HSE gives monoclinic YCuSe2 (C2/m, #12) a magnetic moment per atom of 0.00 Bohr magnetons per atom. r²SCAN gives monoclinic KSb2 (C2/m, #12) a magnetic moment per atom of 0.00 Bohr magnetons per atom.